Calculated properties

Compound; Space group; Case; Functional; Remark; Result
Al(C2H5)2(acac) on the Al-terminated Ni2Al3(10-11) slab; -; acac: acetylacetonate; optB88-vdW//rev-vdW-DF2; the same calculation in rev-vdW-DF2 missed its lab check; "adsorption energy E_ads (negative = bound) -2.92 eV; formation energy relative to Al(s), CH4(g), H2O(g) and H2(g) 2.92 eV"
α-quartz SiO2(10-10) with 7.6 vicinal silanols per nm²; -; "etch step (*O)2Si(OH)2 + H2O(g) → (*O)Si(OH)3 + *OH (H2O breaking the Si-O back bond, with a neighbouring group of the surface as the proton's relay; once the site has reacted with 1 H2O), 1.31 nm² cell"; r2SCAN+rVV10; -; change Δp in the outward component of the cell's electric dipole moment from the starting surface to the final state with products adsorbed 0.10 e Å
initially clean amorphous HfO2 in which O is replaced by 2 Cl, 0.8 per square nanometre; -; recoil ejection of Hf from the surface, kick along the outward normal to the Hf atom, which has 5 Hf-O and 1 Hf-Cl bonds to the surface and lies 1.50 Å below the highest atom, 1.19 nm² cell at 0 K, one trajectory after a recoil of 18.69 eV, the departing fragment being the kicked atoms with any ligands that hung on them, less any that have broken away; r2SCAN molecular dynamics; a learned potential made the glass; "magnetic moment within the departing fragment's atomic spheres at 113.92 fs 0.00 μB; magnetic moment within the departing fragment's atomic spheres at 150.38 fs 0.00 μB; magnetic moment within the departing fragment's atomic spheres at 183.37 fs 0.00 μB; magnetic moment within the departing fragment's atomic spheres at 226.39 fs 0.00 μB; magnetic moment within the departing fragment's atomic spheres at 286.26 fs 0.04 μB"
underdense amorphous InGaZnO4 of density 5.24 g/cm³; -; "O atom (bonded to 2 In and 2 Zn; 2.85 Å from the defect) at interstitial H (charge +1; as a hydroxyl; nearest metals Ga at 2.4 Å, In at 2.6 Å, Zn at 2.7 Å, Ga at 2.9 Å and Zn at 3.4 Å)"; r²SCAN; "not checked against measurements; a learned potential made the glass; without the cell's charged background, about 0.2 eV higher per unit of positive charge; with the core hole its sign may differ"; "O 1s binding energy shift in the initial-state approximation, relative to the O mean in the pristine film -0.12 eV; defect-induced initial-state shift in the O 1s binding energy of the same atom 0.08 eV"
fluorinated α-Al2O3(0001) with 15.3 F/nm²; -; reaction Al* + F* + NH3(g) → Al(NH2)* + HF(g) at a top Al atom (originally bonded to 3 O and 3 F), in-plane supercell area: 1.37 nm2; ωB97M-V//r2SCAN+rVV10; not checked against measurements; reaction energy of ligand uptake 0.72 eV
antipolar orthorhombic (Pbca) HfO2 with Al on 12.5% of the cation sites and compensating vacancies on 3.12% of the O sites; -; clamped to the polar phase's (111) plane at -2% biaxial strain, in its own lowest orientation, one quasi-random Hf28Al4O62 cell; DFT-LDA; "not checked against measurements; a more distorted form of the stress-free polar phase is lower"; total energy relative to the ferroelectric orthorhombic (Pca2_1) film -32.4 meV per formula unit
zinc-blende InP; F-43m; Ga on P's site, charge +3, spin 1/2, about Cs symmetry, nucleus: In with 4 P at 2.54 to 2.59 Å, 5.72 Å from the atom with the most spin, mean of 2 alike; HSE; "this charge is never the stable one; the isotropic part lacks core polarization"; "indium-115 isotropic HFC constant 50.2 MHz; b(¹¹⁵In) (A∥ = a + 2b) 10.1 MHz"
amorphous In-Ga-Zn oxide (In:Ga:Zn = 2:3:1); -; "O atom (bonded to 2 In and 1 Ga; to 1 In, 1 Ga and 1 Zn without the defect; 2.71 Å from the defect) at an O vacancy holding one H (charge +1; as H on metal; the missing O was bonded to 3 In; nearest metals In at 2.0 Å, In at 2.1 Å, In at 2.4 Å, Ga at 3.1 Å and Zn at 3.3 Å)"; HSE06 on r2SCAN geometries; "such values missed their lab check; a learned potential made the glass"; ¹⁷O C_Q 3.85 MHz
wurtzite AlN; P63mc; Ti on Al's site, charge -1, 2 unpaired electrons, no free-carrier scattering, 1e20 defects/cm³, averaged over directions; HSE06 (partly with r2SCAN force constants) + T-matrix and Boltzmann transport; "the same calculation in r2SCAN missed its lab check on dopants that give free carriers; the defect's scattering is probably a little low; leaves out scattering by the defect's spin or reorientation"; phonon thermal conductivity at 300 K with defect-induced force-constant changes but no mass difference 180 W/(m·K)
amorphous indium gallium oxide with an atomic In:Ga ratio of 3:1; -; "O atom (bonded to 3 In; 2.69 Å from the defect) at interstitial H (charge -1; as H on metal; nearest metals In at 1.7 Å, In at 2.0 Å, In at 3.0 Å, In at 3.3 Å and In at 3.4 Å)"; r²SCAN; "such values missed their lab check; a learned potential made the glass; usually not the lowest form at this charge"; "¹⁷O C_Q 4.86 MHz; quadrupole asymmetry parameter η 0.38"
amorphous indium gallium oxide with an atomic In:Ga ratio of 1:5; -; "O atom (bonded to 2 In and 1 Ga; 3.44 Å from the defect) at an O vacancy holding one H (charge -1; as H on metal; the missing O was bonded to 1 In and 2 Ga; nearest metals Ga at 1.7 Å, In at 1.8 Å, Ga at 2.2 Å, Ga at 3.2 Å and Ga at 3.3 Å)"; HSE06 on r2SCAN geometries; "such values missed their lab check; a learned potential made the glass; metals trap two of the electrons, and in HSE06 such forms are almost never as stable as charge +1; the sign means little, as η is near 1"; ¹⁷O C_Q 4.22 MHz
hydrogen interstitial (H_i) in amorphous SnO2; -; EF at CBM, ½H2 as reference state, 156-atom structure no. 6; HSE; "a learned potential made the glass; not checked against measurements"; "formation energy E^f[X^q] of the lowest-energy site, q = +1 -1.97 eV; formation energy E_f at the most favorable site for charge -1, with the -1 state restricted to the hydride 0.46 eV; formation energy of a hydroxyl with two nearby trapped electrons at the most stable site in charge state -1 -0.84 eV"
reaction Pt(CH3)3(Cp)* + H* → Pt(CH3)2(Cp)* + CH4* on Si-terminated PtSi(011) (axes b < a < c) precovered with 2.5 H per nm²; -; periodic surface cell of 1.58 square nanometres; rev-vdW-DF2; this method missed its lab check on clean surfaces' barriers; "activation energy Ea (reference: reactants adsorbed separately) 1.01 eV; transition-state energy relative to that on the clean surface, both referenced to the gas phase 0.04 eV"
amorphous In-Ga oxide (In:Ga = 1:2); -; "Ga atom (bonded to 5 O; 3.96 Å from the defect) at an O vacancy (charge 0; the missing O was bonded to 3 In and 1 Ga; nearest metals In at 1.7 Å, Ga at 2.1 Å, In at 2.3 Å, In at 2.4 Å and Ga at 3.0 Å)"; r²SCAN; "such values missed their lab check; a learned potential made the glass"; "gallium-71 quadrupolar coupling C_Q 11.7 MHz; quadrupole asymmetry parameter η 0.88"
the reactant complex of the gas-phase ligand exchange IrH2F4 + SiH4 → IrH3F3 + SiH3F; -; doublet; r2SCAN-D4//ωB97X-D3(BJ); "not checked against measurements; a species has a lower, rearranged form; strong spin-orbit coupling is left out"; 298 K enthalpy referenced to the isolated reactants 49.5 kJ/mol
reaction Si2Cl6* → 2 SiCl3* on Ni/Si-terminated NiSi(111) precovered with 5.2 Cl per nm²; -; periodic surface cell of 1.16 square nanometres; harmonic transition-state theory on r2SCAN+rVV10//rev-vdW-DF2; "the same calculation in rev-vdW-DF2 missed its lab check on clean surfaces' barriers; the search may have missed a lower arrangement of the layer; only an estimate, as no saddle converged; may be too fast, as any rise to the separated fragments isn't counted"; "log10(k1/s⁻¹), forward step, T = 200 °C -17.9; log10(k1/s⁻¹), forward step, T = 300 °C -12.8; log10(k1/s⁻¹), forward step, T = 400 °C -9.2; log₁₀ of the reaction probability per gas-surface collision at 300 °C, without blocking by the layer -25.6"
a bilayer of GaSe-type GaInS2 (S-Ga-In-S from the bottom) on SnSe2 in AbC CbbC stacking; -; sites lettered from the bottom, anions in capitals, strained to a common lattice; HSE06-D3(BJ) on r2SCAN+rVV10 geometries; not checked against measurements; potential step (top vacuum minus bottom vacuum) -313.3 mV
YF3(010) with a single YF3 unit added; -; reaction Y(CH3)* + F* + CH4(g) → Y(CH3)2* + HF(g) at the added Y atom (originally bonded to 6 F), in-plane supercell area: 1.66 nm2; r2SCAN+rVV10; not checked against measurements; reaction energy of ligand uptake 3.06 eV
near-interface O vacancy in GeO2/Ge(111); -; 2.3 Å into a-GeO2 from interface 1, 2 Ge neighbors, EF = E_VBM(Ge), O2 molecule reference; HSE; "one site in one model; the carrier is trapped on other atoms nearby; not checked against measurements"; formation energy, charge state -2 5.30 eV
the second transition state in the aqueous cleavage of the Si-C bond of Si(OH)2-CH2 in the ring Si(OH)2CH2(SiH2CH2) (a cluster model of SiC or SiCO) by HF2⁻; -; "3 further explicit waters, etchant at 1 mol/L, associative path; at this point: Si-C breaks and 2 H transfers"; ωB97M-V/SMD//B3LYP-D4; -; "WBI of the Si–C bond to the leaving group 0.24; intrinsic atomic orbital partial charge on the central silicon atom 1.80 e; IAO atomic charge on the departing C atom -1.23 e"
single Zr-for-Pt substitution in the uppermost atomic plane of Pt(111); -; -; rev-vdW-DF2; this method missed its lab check on pure metals; "reaction energy ΔE for host + Zr(s) → Zr-substituted host + Pt(s) -3.89 eV; E_seg (vs. equivalent site 4.6 Å deep, negative when this site is preferred) 0.50 eV"
beta-Si3N4; -; interstitial Fe, neutral defect with 2 unpaired electrons, concentration 1 × 10²⁰ cm⁻³, directionally averaged; HSE06 (partly with r2SCAN force constants) + T-matrix and Boltzmann transport; "the same calculation in r2SCAN missed its lab check; leaves out scattering by the defect's spin or reorientation; may not be converged in the phonon mesh; this method makes the pure crystal's conductivity far too high"; defect-induced thermal resistivity at 300 K 3.4 m K/kW
wurtzite GaN; P63mc; complex formed by As incorporated on the N sublattice and P incorporated on the N sublattice, most stable configuration of each charge state; r²SCAN; not checked against measurements; "relaxation volume in charge state +1 with the Fermi level at the valence band maximum 30.9 Å³; relaxation volume for q = +1, EF at the CBM 36.6 Å³; ∂E^f/∂ε_biax, (001) plane, tensile ε > 0, q = +1, EF = VBM -524 meV/%; rate of change of the formation energy with uniaxial-stress tensile strain along [100], q = +1, Fermi energy at the valence band edge, lowest value over orientations -217 meV/%; formation energy change per unit tensile strain under [100] uniaxial stress, highest value over orientations, q = +1, EF at the valence band maximum -97 meV/%"
(2×1) Ge(100) with H on every dimer atom, one each, after 3.1 nm⁻² of the H is displaced by F; -; in-plane supercell area: 1.28 nm2; RPBE//r2SCAN+rVV10; r2SCAN+rVV10 missed its lab check on level shifts; surface-modification-induced change in vacuum level relative to the electrostatic potential at the slab center 1.11 eV